Calculated properties

| crystal | symmetry | method | remark | frequency of the lowest Γ-point optical mode (negative values denote imaginary frequencies) [cm^-1] |
|---|---|---|---|---|
| Ca₂Cl₃O₂ | C2/m | MACE-MPA-0 (machine-learned potential) | doubtful: it relaxed to a cell whose proportions differ from the given one's by over 8% | 77.76 |